Crystal, Space group, System, Method, Remark, Result
Sn6Co4Y, #121, "(001) facet, 4.6-Å-thick slab", DFT-r2SCAN, -, average DOS within approximately ±0.2 eV of the Fermi level 0.595 states/eV per atom
Mn2FeGa, F-43m, "(110) surface, 6.0 Å film", BEEF-vdW, doubtful, average DOS within approximately ±0.2 eV of the Fermi level 1.265 states/eV per atom; spin polarisation in the vicinity of the Fermi level 8.25 %; maximum spin magnetic moment on a single atom 3.136 μB
Ag3Al, C2/m, -, OFR2, -, average DOS within approximately ±0.2 eV of the Fermi level 0.273 states/eV per atom
AuInSb, P3m1, -, SOGGA, -, average DOS within approximately ±0.2 eV of the Fermi level 0.529 states/eV per atom; average vF 9.921 10⁵ m/s
Ti3VTe8, R-3m, "sheet, 1 layer", r2SCAN+D3(BJ), -, average DOS within approximately ±0.2 eV of the Fermi level 0.489 states/eV per atom; spin polarisation in the vicinity of the Fermi level 50.73 %; maximum spin magnetic moment on a single atom 1.866 μB
Ti4NiZn, P4/mmm, "(101) surface, 11.4 Å film", r2SCAN+rVV10, -, average DOS within approximately ±0.2 eV of the Fermi level 0.837 states/eV per atom
Cu3Si, #194, -, PBEsol+D3(BJ)-ATM, -, average DOS within approximately ±0.2 eV of the Fermi level 0.262 states/eV per atom
Mg3Y3Au2Ga, P-62m, -, DFT-r2SCAN, doubtful, average DOS within approximately ±0.2 eV of the Fermi level 0.577 states/eV per atom
NiPtCo2, #139, "(100) facet, 7.2-Å-thick slab", WC, -, average DOS within approximately ±0.2 eV of the Fermi level 1.449 states/eV per atom; spin polarisation in the vicinity of the Fermi level -73.77 %; maximum spin magnetic moment on a single atom 1.972 μB
Rh6IrFe2, #12, -, DFT-PBEsol, -, average DOS within approximately ±0.2 eV of the Fermi level 1.218 states/eV per atom; spin polarisation in the vicinity of the Fermi level 20.70 %; GH 132.3 GPa; modulus of elasticity (Hill average) 341.1 GPa; maximum spin magnetic moment on a single atom 2.665 μB; Hill-averaged Poisson ratio 0.289
Ta2CN, #156, "(11-20) facet, 6.5-Å-thick slab", DFT (LDA), -, average DOS within approximately ±0.2 eV of the Fermi level 0.451 states/eV per atom
Hf2TiN2, C2/m, "(001) surface, 16.9 Å film", DFT-r2SCAN, -, average DOS within approximately ±0.2 eV of the Fermi level 0.467 states/eV per atom
GaAuNi2, -, "(100) slab, thickness ≈ 9 Å, indices referred to the ordered cell, Pd substituted for the outermost Ni", DFT-HSE06, -, average DOS within approximately ±0.2 eV of the Fermi level 0.313 states/eV per atom
Cu2AgMg, #139, "(100) facet, 9.6-Å-thick slab", r2SCAN+SOC, -, average DOS within approximately ±0.2 eV of the Fermi level 0.413 states/eV per atom
ordered LaAs0.5Sb0.5, #123, "(110) facet, 18.9-Å-thick slab", r2SCAN+D3(BJ)-ATM, -, average DOS within approximately ±0.2 eV of the Fermi level 0.056 states/eV per atom
BaIrNiSi2, I-4m2, "(100) surface, 6.0 Å film", r2SCAN+rVV10, -, average DOS within approximately ±0.2 eV of the Fermi level 0.554 states/eV per atom
Ga2Au8Mg, #12, "(110) facet, 7.7-Å-thick slab", MS0, -, average DOS within approximately ±0.2 eV of the Fermi level 0.265 states/eV per atom
NiHfP, #62, "(010) facet, 7.3-Å-thick slab", DFT-r2SCAN, -, average DOS within approximately ±0.2 eV of the Fermi level 0.771 states/eV per atom
Ti2TaAl9, C2/m, "(100) surface, 6.8 Å film", DFT-PBEsol, -, average DOS within approximately ±0.2 eV of the Fermi level 0.831 states/eV per atom
Cr3Pd2, I4/mmm, "(110) surface, 5.9 Å film", DFT (LDA), doubtful, average DOS within approximately ±0.2 eV of the Fermi level 1.291 states/eV per atom; spin polarisation in the vicinity of the Fermi level 27.09 %; maximum spin magnetic moment on a single atom 2.693 μB
Mo4BSi, #124, "(101) facet, 3.7-Å-thick slab", r2SCAN+SOC, -, average DOS within approximately ±0.2 eV of the Fermi level 0.554 states/eV per atom
Pb2Ti6O, #164, "(10-10) facet, 5.1-Å-thick slab", DFT-HSE06, -, average DOS within approximately ±0.2 eV of the Fermi level 0.701 states/eV per atom
SnZn3Y4, #166, "(10-10) facet, 5.8-Å-thick slab", DFT-HSE06, -, average DOS within approximately ±0.2 eV of the Fermi level 0.705 states/eV per atom
MgSc2O, R3m, -, DFT-PBEsol, -, average DOS within approximately ±0.2 eV of the Fermi level 0.752 states/eV per atom; average vF 2.684 10⁵ m/s; GH 22.10 GPa; modulus of elasticity (Hill average) 60.74 GPa; elastic tensor component C11 150.9 GPa; elastic tensor component C12 62.18 GPa
TiIrGe, P-6m2, "(11-20) surface, 8.5 Å film", DFT-r2SCAN, -, average DOS within approximately ±0.2 eV of the Fermi level 0.944 states/eV per atom
Pd4Au5, -, "(100) film, about 8 Å thick ({110} on the underlying cubic axes)", HSE12s+SOC, -, average DOS within approximately ±0.2 eV of the Fermi level 0.381 states/eV per atom
Pd6Pt2Nb, #12, "(001) facet, 17.7-Å-thick slab", SCAN+rVV10, -, average DOS within approximately ±0.2 eV of the Fermi level 0.879 states/eV per atom
Ga4Ti2La, #139, -, DFT (LDA), -, average DOS within approximately ±0.2 eV of the Fermi level 0.906 states/eV per atom
Ni2Co2Ru, #12, "(100) facet, 10.8-Å-thick slab", DFT-HSE06, "doubtful: the cells may be in different spin or electronic states, so their differences needn't come from the stated change", average DOS within approximately ±0.2 eV of the Fermi level 0.327 states/eV per atom; spin polarisation in the vicinity of the Fermi level -23.73 %; maximum spin magnetic moment on a single atom 2.263 μB
Mg2PdAl, P63/mmc, -, rev-vdW-DF2, -, average DOS within approximately ±0.2 eV of the Fermi level 0.318 states/eV per atom
RuWTaTi, #99, "(110) facet, 8.9-Å-thick slab", DFT-PBEsol, -, average DOS within approximately ±0.2 eV of the Fermi level 0.875 states/eV per atom
U2Ru2Sn, P4/mbm, "(100) surface, 11.2 Å film", PBEsol+SOC, -, average DOS within approximately ±0.2 eV of the Fermi level 2.245 states/eV per atom